DFT results

Task: estimate the LAK with a full core hole on r2SCAN geometries result for an O atom (neighbours Ga at 1.82 Å (which has 4 O), Zn at 1.91 Å (4 O), In at 2.18 Å (6 O)) in amorphous In-Ga-Zn-O (In:Ga:Zn = 2:1:1) (defect-free, quenched sample 3, 1 eV broadening, energy scale calibrated to ZnO's measured peak) (remark: such values missed their lab check; a learned potential made the glass).
Answer: rising-edge energy at 0.25 Mb in the O K-edge absorption spectrum 531.79 eV, absorption-weighted mean photon energy ⟨E⟩ at the O K edge from 528 to 548 eV 538.42 eV, location of the 1st of 3 maxima in the O K-edge absorption cross-section 534.2 eV, hν at the 2nd of 3 O K-edge absorption maxima 538.1 eV and energy of the 3rd of 3 absorption maxima at the oxygen K edge 546.5 eV

Task: estimate the r2SCAN on r2SCAN+rVV10 geometries result for a Cl atom (bonded to Mo, and to Ru of the surface) of intact adsorbed MoOCl4 on O-precovered Ru(0001) (0.25 ML, hcp sites, 2×2) (coverage 0.99 per nm²) (remark: at best metastable, as a reacted form is lower).
Answer: ground-state q_Bader(Cl) -0.53 e, Cl Bader charge (core-hole state, incl. hole charge) 0.00 e and ΔN_Bader of the adsorbate (core-hole state minus ground state, overestimates charge transfer) 0.63